Calculated properties

PBEsol on r2SCAN+rVV10 geometries predicts that a shorted capacitor of polar (Pca21) Hf0.5Zr0.5O2 (001) between SrO-ended SrVO3(001) electrodes (8 cation planes thick, ordered alloy, cubic perovskite SrVO3 strained to fit the film, abrupt single-domain model, polarization counted from cubic fluorite) (remark: the same calculation in r2SCAN+rVV10 missed its lab check; the electrode is strained by up to 6.8%; sensitive to spin; includes any change in the interface's bonding) has a ΔφBn on switching P from pointing toward the electrode to pointing away from it of -0.73 eV.
r2SCAN-D4//ωB97X-D3(BJ) gives the gas-phase dissociative ionization e⁻ + Cu(Me-amd)2 → Cu(Me-amd)⁺ + Me-amd + 2 e⁻ (Me-amd: N,N'-dimethylacetamidinato) (remark: not checked against measurements) a minimum energy thermochemically required for the reaction at 0 K of 9.72 eV.
LAK on r2SCAN geometries predicts that an In atom (bonded to 6 O; 3.65 Å from the defect) at an O vacancy holding two H (charge 0; as two H on metals; the missing O was bonded to 2 In and 2 Zn; nearest metals Zn at 2.0 Å, In at 2.1 Å, Zn at 2.5 Å, In at 2.7 Å and In at 3.4 Å) in amorphous In-Zn-O with In:Zn = 1:1 (remark: such values missed their lab check, which had only other elements; a learned potential made the glass; the structure isn't a minimum in HSE06) has a ¹¹⁵In quadrupolar coupling constant C_Q of 99 MHz.
ωB97M-V//ωB97X-D3(BJ) predicts that the gas-phase ion-pair formation e⁻ + MnCp(CO)2(NH3) → MnCp(CO)(NH3)⁻ (as loosely held pieces) + CO⁺ + e⁻ (remark: not checked against measurements; the double hybrid and the other functionals disagree; spin-contaminated) has a minimum energy thermochemically required for the reaction at 0 K of 15.35 eV.